A surface Ti atom (bonded to 5 N, and to F of the adsorbate; 0.1 Å below the adsorbate-free surface's top heavy atom) beside intact adsorbed CH3F on clean (100) surface of TiN (coverage = 0.86/nm2) was studied in RPBE ΔSCF on r²SCAN+rVV10 geometries (remark: its lab check passed, but had no case like this), where its Ti 2p3/2 binding energy shift relative to the substrate peak equals 0.10 eV.
A Ti atom (in C6H15O3Ti; bonded to 3 O, and to 3 O of the surface) of the adsorbed product of the step O-Ti(OiPr)3* + H2O → O-Ti(OH)(OiPr)2* + iPrOH (earlier: Ti(OiPr)4 binds at O-H and loses OiPr as iPrOH) on a-Ta2O5 functionalized with OH at 4.7 groups/nm² (coverage = 0.79/nm2) was studied in PBEsol ΔSCF on r²SCAN+rVV10 geometries (remark: not checked against measurements; one small patch, and a learned potential made the glass; the surface is metastable, as it has a lower form; the product may have lower forms; less sure for a transition metal in a compound), where its core-level Ti 2p3/2 binding-energy shift (relative to Ti bonded to 4 O in gaseous Ti(OiPr)4) equals -0.14 eV.
A surface Ti atom (bonded to 5 O, and to N of the adsorbate; 0.4 Å below the adsorbate-free surface's top heavy atom) beside the adsorbed product of the step SiH3* → SiH2* + H* (earlier: SiH3(NiPr2) dissociates at its bond to NiPr2) on bare (101) surface of anatase TiO2 (coverage = 0.86/nm2) was studied in HSE06 ΔSCF on r²SCAN+rVV10 geometries (remark: its lab check passed, but had no case like this; the product may have lower forms; less sure for a transition metal in a compound), where its Ti 2p3/2 binding energy shift relative to the substrate peak equals -0.89 eV.
A surface Ti atom (bonded to 8 Si, and to I of the adsorbate; level with the adsorbate-free surface's top heavy atom; one of 2 alike) beside intact adsorbed TiI4 on clean C54-TiSi2(001) (coverage = 0.64/nm2) was studied in r²SCAN ΔSCF on r²SCAN+rVV10 geometries (remark: its lab check passed, but had no case like this; the thin slab distorts; the surface is metastable, as it has a lower form; partly dissociated, with a bond stretched by over 18%), where its Ti 2p3/2 binding energy shift relative to the substrate peak equals 0.64 eV, its initial-state contribution to the substrate-referenced titanium 2p3/2 binding-energy shift equals 1.02 eV and its relaxation contribution to the Ti 2p3/2 chemical shift with respect to the substrate peak equals -0.38 eV.